DFT results

Crystal  Case  Method  Remark  Result
first intermediate formed when water, aided by H3PO4, cleaves the Si-N bond of the silicon nitride model cluster Si(NH2)F2-NHSiH3 in aqueous solution  3 further explicit waters, etchant at 1 mol/L, associative path; at this point: adduct  B3LYP-D4/C-PCM  -  Si–N distance to the leaving group 1.724 Å; Si–O bond distance (new bond) 1.688 Å; ∠(new bond, bond to LG) 122 °
a 4-atom Bi cluster on Ru(0001)  lowest form found, unreacted with the surface  RPBE  the same calculation in r2SCAN+rVV10 missed its lab check; a larger cell may hold a lower, longer shape  average adatom–adatom binding energy per atom of the cluster, isolated-adatom reference (positive = attractive) 0.03 eV; adatom detachment energy (one atom, final state an isolated adatom) -0.03 eV; cohesive energy per atom of the adsorbed cluster, including its bonding to the surface, vs. free atoms (positive = bound) 3.63 eV; E_2 + E_2 − E_N (adsorbed clusters, N the total number of atoms) -0.05 eV
AlMe3 adsorbed on fluorinated monoclinic HfO2(-111), with 18.3 F per nm²  coverage 0.76 per nm², intact  r²SCAN+rVV10  not checked against measurements; partly dissociated, with a bond stretched by over 18%; counts from the monomer, though the vapour can be largely dimers; the surface is metastable, as it has a lower form; at best metastable, as a reacted form is lower in r2SCAN+rVV10; a bond of the surface opens  adsorption energy E_ads (negative = exothermic) -0.94 eV
dissociative attachment of a free electron to PH2(NCO) (gas phase, products PH(NCO)⁻ and H)  -  PBE0-D3(BJ)//ωB97X-D3(BJ)  not checked against measurements  thermochemical reaction threshold ΔE(0 K) 1.63 eV
wz-Al0.75Sc0.25N:Zn,Ti with 8.33% Zn and 8.33% Ti as percentages of all cation sites  stress-free, one quasi-random Al28Sc12Ti4Zn4N48 cell  PBEsol  -  piezoelectrically stiffened longitudinal sound velocity along the c axis 8.17 km s⁻¹
Cu(iPr-amd) adsorbed on Cu(111)  iPr-amd: N,N'-diisopropylacetamidinate  detailed balance with unit sticking on RPBE//rev-vdW-DF2  the same calculation in rev-vdW-DF2 missed its lab check on binding energies  log10(k_d/s⁻¹) for desorption at 200 °C 7.7; log10(k_d/s⁻¹) for desorption at 300 °C 9.7; log10(k_d/s⁻¹) for desorption at 400 °C 11.1
the aqueous equilibrium [Sc(H2O)7]³⁺ + C4H4O6²⁻ ⇌ [Sc(C4H4O6)(H2O)4]⁺ + 3 H2O  ligand, in any protonation state: L-tartrate  PBE0-D3(BJ)/SMD//B3LYP-D4 with 12 explicit outer waters  the same calculation in ωB97M-V/SMD missed its lab check; the method's mean absolute error on like measurements is 2.2 log units  log₁₀ K_bind (25 °C) 9.7
gas-phase reaction MnBr(CO)5 → Mn(CO)5 + Br  -  ωB97M-V//PBE0-D3(BJ)  -  bond dissociation enthalpy at 298 K 273.1 kJ/mol; Gibbs energy change on reaction at 298 K and 1 bar 231 kJ/mol; Gibbs energy change on reaction at 500 K and 1 bar 202 kJ/mol; Gibbs energy change on reaction at 700 K and 1 bar 173 kJ/mol
SiO2/Si(001) (model 2)  Si dangling bond (backed by three Si, a centre of the Pb family) near the interface, 1.1 Å into the Si from interface 1  TASK  one site in one model; the same calculation in HSE06 failed its lab check  disproportionation energy U_eff for 2 D^q → D^(q+1) + D^(q−1), q = 0 1.12 eV
bare Mo(110) slab  reaction AlEt3 → C6H14Al* + H* (by C-H scission; AlEt3 = triethylaluminium), 1.12 nm² cell  r²SCAN+rVV10  not checked against measurements  reaction energy before product desorption, relative to the separated reactants, with the surface annealed -3.57 eV
gas-phase reaction BrF3 → BrF2 + F  -  r²SCAN-D4//PBE0-D3(BJ)  not checked against measurements  bond dissociation enthalpy at 298 K 233.5 kJ/mol
silicon (100) surface in the 2×1 reconstruction with one hydrogen atom at each end of every dimer  etch step (*Si)2(*SiH)SiCl + H2O(g) → (*Si)2SiCl(OH) + *SiH2 (H2O breaking the Si-Si dimer bond), 1.18 nm² cell  transition-state theory on r²SCAN+rVV10  this method missed its lab check on barriers  log₁₀[r(1 Torr, 25 °C)/s⁻¹] for reaction from the gas phase (r per free site) -15.8; log₁₀[r(1 Torr, 250 °C)/s⁻¹] for reaction from the gas phase (r per free site) -8.1; log₁₀[r(1 Torr, 600 °C)/s⁻¹] for reaction from the gas phase (r per free site) -3.8; base-10 logarithm of the first-order rate constant in s⁻¹ for reaction of the adsorbed reactant at 25 °C -10.0; base-10 logarithm of the first-order rate constant in s⁻¹ for reaction of the adsorbed reactant at 250 °C -0.9